First-principles data

Q: What does scalar-relativistic Hartree-Fock give for an isolated pair of neutral B and S atoms (lowest electronic state found, head-on collision, by centre-of-mass energy) (remark: not checked against measurements)?
A: The r_min at 1 eV is 1.254 Å, the r_min at 3 eV is 1.209 Å, the r_min at 10 eV is 1.103 Å, the r_min at 30 eV is 0.941 Å, the r_min at 100 eV is 0.685 Å and the r_min at 300 eV is 0.4621 Å.

Q: What does RPBE give for a single Ru adatom on Mo(110) with Ta in a quarter of its top layer (remark: not checked against measurements; the added element's arrangement is assumed)?
A: The hopping diffusion barrier E_hop along the lowest-barrier direction is 0.821 eV.

Q: What does r2SCAN+rVV10 + harmonic transition-state theory on rescaled r2SCAN geometries and vibrations give for P_i migration in ruthenium aluminide (RuAl) (space group Pm-3m, cubic) (remark: not checked against measurements; most of the impurity would be trapped at vacancies, so a measured diffusivity would be lower)?
A: The log10 diffusivity (m²/s, T = 100 °C) is -10.9, the log10 diffusivity (m²/s, T = 400 °C) is -8.9, the log10 diffusivity (m²/s, T = 800 °C) is -8.0, the apparent activation energy of the diffusion coefficient at 400 °C is 0.34 eV and the log₁₀[D₀/(m² s⁻¹)] at 400 °C is -6.4.

Q: What does transition-state theory on rev-vdW-DF2//r2SCAN+rVV10 give for the reaction O-[C3H9Si]* + Ru(EtCp)(dmpd) → O-Ru(EtCp)* + [C3H9Si]dmpd (Ru(EtCp)(dmpd) = (2,4-dimethylpentadienyl)(ethylcyclopentadienyl)ruthenium) at a full inhibitor layer of (dimethylamino)trimethylsilane (bound by SiMe3(NMe2) + H* → SiC3H9* + C2H7N; 2.8 per nm²) on amorphous SiO2 with 4.1 OH per nm² (1.45 nm² cell, gas at 10 Pa) (remark: not checked against measurements; from a constrained structure, not a true saddle; one patch of a glass that a learned potential made; the slab has a lower form; with estimated vibrations)?
A: The log10(k/s⁻¹) from the adsorbed state at 250 °C is -25.2.

Q: What does HSE06 on r2SCAN geometries give for an O atom (bonded to 1 In, 1 Ga and 1 Zn; 1.77 Å from the defect) at interstitial H (charge +1; as a hydroxyl; nearest metals Ga at 2.3 Å, Zn at 2.4 Å, Ga at 2.8 Å, In at 3.1 Å and Zn at 3.2 Å) in amorphous mixed oxide of indium, gallium and zinc in the atomic proportions 4:2:3 (remark: such values missed their lab check; a learned potential made the glass; the sign means little, as η is near 1)?
A: The NQCC C_Q for ¹⁷O is -3.89 MHz.

Task: estimate the ωB97X-D3(BJ) result for gaseous Ru(CO)4(N2) (name: tetracarbonyl(dinitrogen)ruthenium).
Answer: net atomic charge of ruthenium in the Hirshfeld scheme 0.20 e, least positive Hirshfeld partial charge among the CO ligands -0.09 e, highest q_Hirshfeld among the carbonyl ligands -0.02 e and Hirshfeld charge on the dinitrogen ligand 0.08 e

Task: estimate the ωB97X-D3(BJ) result for gaseous Nb(NtBu)(OH) (name: (tert-butylimido)(hydroxo)niobium) (remark: a ground state's spin is unsure).
Answer: Nb–N distance 1.746 Å, Nb–O distance 1.919 Å and N–Nb–O valence angle 122 degrees

Task: estimate the DFT (PBEsol) result for Pd5CdSe (space group P4/mmm, tetragonal) (after r2SCAN structural relaxation).
Answer: ρλ along the a axis at constant λ 26.6 ×10⁻¹⁶ Ω m², (ρ₀λ)_c, constant mean free path 23.8 ×10⁻¹⁶ Ω m² and ρλ product (constant mean free path, from the direction-averaged conductivity) 25.6 ×10⁻¹⁶ Ω m²

Q: What does r2SCAN-D4//ωB97X-D3(BJ) give for the gas-phase ion-pair formation e⁻ + Sn(vinyl)3 → Sn(vinyl)2⁺ + C2H3⁻ + e⁻ (remark: not checked against measurements)?
A: The thermochemical onset at 0 K is 8.92 eV.

Task: estimate the HSE06 on r2SCAN geometries result for an In atom (bonded to 5 O at 2.07 to 2.20 Å) in low-density a-InGaZnO4 model with ρ = 5.24 g·cm⁻³ (defect-free, melt-quenched sample 7) (remark: such values missed their lab check, which had only other elements; a learned potential made the glass).
Answer: ¹¹⁵In quadrupole coupling C_Q (eQV_zz/h) -91 MHz

Task: estimate the PW6B95-D3(BJ)//ωB97X-D3(BJ) result for the pre-reaction adduct CH3CH2SH·Si(O)(OSiH3)2 that goes on to form Si(OH)(OSiH3)2(SCH2CH3) in the gas phase (singlet; second reactant: a molecular model of a silanone, which is an Si=O; surface modeled: silica) (remark: not checked against measurements).
Answer: ΔH(298 K) relative to separated reactants -86.5 kJ mol⁻¹

Task: estimate the r2SCAN-D4//ωB97X-D3(BJ) result for the gas-phase dissociative electron attachment e⁻ + AlMe(OSiH3) → AlMe + SiH3O⁻ (remark: not checked against measurements).
Answer: thermochemical onset at 0 K 1.31 eV

Task: estimate the DFT (r2SCAN) result for a single Ru atom inserted into an amorphous SiN:H network with 20 at.% H (charge state +4, ground-state site in each structural model, averaged over models) (remark: this method missed its lab check; the glass is a bond-switching model; charge or spin leaves the guest in some cells; an electronic state is unsure).
Answer: separation of the ruthenium atom from its closest neighbor 1.93 Å

Q: What does ωB97M-V//ωB97X-D3(BJ) give for the gas-phase dissociative ionization e⁻ + RhF5 → RhF4⁺ + F + 2 e⁻ (remark: not checked against measurements; a ground state's spin is unsure)?
A: The thermochemical onset at 0 K is 13.75 eV.

Task: estimate the DFT (r2SCAN) result for Ru substituting for Ta in LiNbO3-type lithium tantalate.
Answer: Ru–O nearest-neighbour bond length for charge 0 1.90 Å, Ru dopant offset from the lattice site at q = 0 0.04 Å, Ru–O nearest-neighbour bond length for charge -1 1.92 Å, Ru dopant offset from the lattice site at q = -1 0.08 Å, Ru–O nearest-neighbour bond length for charge -2 2.01 Å and Ru dopant offset from the lattice site at q = -2 0.09 Å

Task: estimate the r2SCAN+rVV10 result for the reaction Ru(C6H6)(chd) → Ru(C6H6)* + chd (with further changes of bonds; Ru(C6H6)(chd) = (benzene)(1,3-cyclohexadiene)ruthenium) on a-Al2O3 with an OH site density of 7.2 sites/nm² (supercell area of 1.11 nm²) (remark: this method missed its lab check on barriers; a lower path may exist; crowded by its periodic images; one patch of a glass that a learned potential made; other bonds change too; the slab has a lower form).
Answer: energy of the transition state with respect to the separated reactants 1.11 eV

Task: estimate the DFT (PBEsol) result for polar orthorhombic (Pca21) Hf0.5Zr0.5O2 with Ba on 6.25% of the cation sites and Ta on 12.5% of the cation sites (stress-free, one quasi-random Hf13Zr13Ta4Ba2O64 cell) (remark: not checked against measurements).
Answer: lattice constant a 5.278 Å, cell length b 5.076 Å and lattice constant c 5.081 Å

Q: What does DFT (r2SCAN) give for diffusion of the Si self-interstitial along the (011) twin boundary in MnP-type NiSi (remark: not checked against measurements; the defect's lowest form includes an antisite, and might come apart)?
A: The energy barrier to migration along [100] is 0.91 eV, the energy barrier to migration along [01-1] is 0.88 eV, the lowest activation energy for migration along the boundary minus that in the bulk is -0.27 eV and the migration barrier in the easiest direction minus the bulk's, plus the segregation energy is -0.79 eV.

Task: estimate the optB88-vdW//rev-vdW-DF2 result for the elementary step *AlBr + *H → *Al + *HBr on the Al-terminated (110) surface of Al3Ti (remark: this method puts whole depositions too far uphill).
Answer: reaction energy E_rxn, non-interacting separate adsorbates 1.65 eV

Q: What does DFT (r2SCAN) give for an α-In2Se3-type monolayer of Ga2Se3 (at +4% biaxial strain, in a form with sixfold metals and the middle anion centred (AbCaB), on the polar form's lattice) (remark: not checked against measurements)?
A: The energy relative to the polar phase is 699.68 meV per 5-atom cell.

Task: estimate the DFT (PBEsol) result for the (120) twin in C54 TiSi2 (a < b < c) (remark: not checked against measurements; a lower structure may exist).
Answer: work of separation per unit area 3.20 J/m2

Q: What does DFT (r2SCAN) give for P on S's site next to a vacancy of S in 2H-MoS2 (space group P63/mmc) (2H polytype, at the measured lattice, charge -1, atom: S with 3 Mo at 2.36 to 2.37 Å, 3.2 Å from the defect)?
A: The S Bader charge q (ground state) is -0.67 e and the defect-induced change in the Bader charge on sulfur is -0.05 e.

Task: estimate the DFT (r2SCAN) result for indium phosphide (InP) (space group F-43m, cubic) (shear plane (111), shear direction [1-10], remaining stresses zero) (remark: this method missed its lab check).
Answer: theoretical strength in shear τth (first local maximum of the Cauchy stress) 5.41 GPa and τ_ideal/G 0.201

Task: estimate the DFT (PBEsol) result for rocksalt-structured GaN with 25% of its cation sites taken by Zn and 25% by Ti (cell and ions relaxed to zero stress, single Ga24Zn12Ti12N48 SQS cell) (remark: the same calculation in r2SCAN+rVV10 missed its lab check).
Answer: energy relative to the wurtzite phase 429.5 meV per formula unit